First-principles data

| compound | symmetry | functional | result |
|---|---|---|---|
| cubic Ra₂InSbO₆ | Fm3̄m, cubic | r²SCAN | Sb 5p electron count per atom (filled states) 1.1; centroid of the occupied Sb 5p PDOS (E_VBM = 0) -4.21 eV; O 2p electron count per atom (filled states) 5.2; centroid of the occupied O 2p PDOS (E_VBM = 0) -1.57 eV |
| monoclinic Ba₈In₂Ga | C2/m, monoclinic | r²SCAN | Ba 5p electron count per atom (filled states) 6.0; mean energy of the filled barium 5p states measured from the Fermi level -14.47 eV; In 5s electron count per atom (filled states) 1.7; mean energy of the filled indium 5s states measured from the Fermi level -4.82 eV; In 5p electron count per atom (filled states) 3.6; mean energy of the filled indium 5p states measured from the Fermi level -0.76 eV |
| rhombohedral Rb₂Zn₃PtF₁₂ | R3̄m, rhombohedral | r²SCAN | F 2p electron count per atom (filled states) 5.7; centroid of the occupied F 2p PDOS (E_VBM = 0) -3.74 eV |
| tetragonal FePdGa₂ | P4/mmm, tetragonal | r²SCAN | Fe 3d electron count per atom (filled states) 6.9; mean energy of the filled iron 3d states measured from the Fermi level -1.99 eV; Pd 4d electron count per atom (filled states) 9.3; mean energy of the filled palladium 4d states measured from the Fermi level -3.67 eV; Ga 4s electron count per atom (filled states) 1.0; mean energy of the filled gallium 4s states measured from the Fermi level -7.64 eV |
| Fe5Al | Cmmm | r²SCAN | Fe 3d electron count per atom (filled states) 6.8; mean energy of the filled iron 3d states measured from the Fermi level -2.52 eV; Al 3p electron count per atom (filled states) 2.7; mean energy of the filled aluminum 3p states measured from the Fermi level -3.88 eV |
| tetragonal GdNi₄P₂ | P4₂/mnm, tetragonal | r²SCAN | Gd 5d electron count per atom (filled states) 2.6; Gd 4f electron count per atom (filled states) 7.1; mean energy of the filled gadolinium 4f states measured from the Fermi level -4.74 eV; Ni 3d electron count per atom (filled states) 8.8; mean energy of the filled nickel 3d states measured from the Fermi level -2.12 eV; P 3p electron count per atom (filled states) 3.8 |
| monoclinic Ag₂AuBr₆ | P2₁/c, monoclinic | r²SCAN+rVV10 | Ag 4d electron count per atom (filled states) 9.7; mean energy of the filled silver 4d states measured from the Fermi level -3.42 eV; Au 5d electron count per atom (filled states) 9.2; mean energy of the filled gold 5d states measured from the Fermi level -4.66 eV; Br 4p electron count per atom (filled states) 5.3; mean energy of the filled bromine 4p states measured from the Fermi level -2.79 eV |
| orthorhombic C₂O₂Cl₂ | Pbca, orthorhombic | r²SCAN+rVV10 | C 2p electron count per atom (filled states) 2.0; centroid of the occupied C 2p PDOS (E_VBM = 0) -6.06 eV; O 2p electron count per atom (filled states) 4.5; centroid of the occupied O 2p PDOS (E_VBM = 0) -3.62 eV; Cl 3p electron count per atom (filled states) 5.0; centroid of the occupied Cl 3p PDOS (E_VBM = 0) -2.03 eV |